* PdCo4Ag (F-43m): r²SCAN net magnetic moment μ 1.3 μ_B/atom
* TaRhCoZn (F-43m, #216): HSE net magnetic moment μ 0.2 μ_B/atom
* Mn4Rh4CuIr3Si4 (P-43m, #215): r²SCAN net magnetic moment μ 1.2 μ_B/atom
* Ca3FeRuO8 (R3m): GGA-PBEsol net magnetic moment μ 0.3 μ_B/atom
* CoRu2Pd3 (R32, #155): r²SCAN net magnetic moment μ 0.5 μ_B/atom
* FeCoAl (I4mm), on the lattice of FeCoGa: r²SCAN net magnetic moment μ 1.4 μ_B/atom
* HfVBr6 (P-31m, #162), spin spiral, turn angle 120°: HSE06+D3(BJ) net magnetic moment μ 0.0 μ_B/atom
* BaLaMn2S5 (P4/mmm, #123), biaxially strained by -1.5% in the (001) plane: vdW-DF-cx net magnetic moment μ 0.9 μ_B/atom
* UHg2 (P6/mmm, #191), biaxially strained by +3.6% in the (0001) plane: r²SCAN net magnetic moment μ 1.2 μ_B/atom
* cubic double perovskite Ba2CdOsO6: r²SCAN net magnetic moment μ 0.2 μ_B/atom
* KNiAu3C6N6 (P312, #149): PBEsol+SOC net magnetic moment μ 0.1 μ_B/atom
* La2FeRhO6 (R-3): PBEsol+SOC net magnetic moment μ 0.5 μ_B/atom
* VMn2Ge (P4/mmm), -1.2% biaxial strain in the (100) plane: LDA net magnetic moment μ 0.2 μ_B/atom
* Ce2AgAuSn2 (P3m1), on the lattice of Ce2AgAuGe2: GGA-PBEsol net magnetic moment μ 0.3 μ_B/atom
* Sr2IrO4 (P4/mmm, #123), biaxially strained by -1% in the (100) plane: r²SCAN net magnetic moment μ 0.0 μ_B/atom [experiment: unstrained Sr2IrO4 (I41/acd): saturation moment per atom = 0.02 μB (weak ferromagnetic moment from spin canting, approximate)]
* NaMnO2 (P-1), on the lattice of AgMnO2: GGA-PBEsol net magnetic moment μ 0.0 μ_B/atom